Computed values

Q: What does PET-MAD-S 1.6 (machine-learned potential) give for Zn3InAlO6 (R3m, no. 160) (+1% [0001] uniaxial strain)?
A: The softest optical mode frequency at q = 0 (negative if unstable) is 55.36 cm⁻¹.

Task: estimate the DFT-LDA result for rock-salt gallium arsenide (Fm-3m, no. 225).
Answer: K0 88 GPa
As measured, GaAs (F-43m) has a bulk modulus of 75.5 GPa (300 K, adiabatic).

Q: What does DFT (PBE) give for Y2HfO5 (Cmcm, no. 63) (in the Y2TiO5 lattice)?
A: The mean nearest-neighbor separation is 2.082 Å and the average Hf-site bond length (2 nearest neighbors) is 1.994 Å.

Q: What does SevenNet-l3i5 (machine-learned potential) give for AlInGaN3 (I4mm, no. 107)?
A: The K0 is 173 GPa.

Q: What does DFT (PBE) give for CaNiPCl (I-4m2, no. 119)?
A: The ΔHf is -0.71 eV atom⁻¹.

Q: What does HSE06 hybrid DFT give for HfPtSe4 (P2/m, no. 10)?
A: The theoretical band gap Eg is 0.53 eV.

Q: What does DFT (PBE) give for TiWNi4 (C2/m, no. 12) (+1% (010) biaxial strain)?
A: The mean density of states in a window of roughly ±0.2 eV centred on EF is 0.671 states/eV per atom, the ΔE vs. the undeformed cell is 2.180 meV atom⁻¹ and the mean in-plane stress (negative in compression) is 2.888 GPa.

Task: estimate the DFT (PBEsol) result for Ru3O (P-31c, no. 163).
Answer: mean density of states in a window of roughly ±0.4 eV centred on EF 0.776 states/eV per atom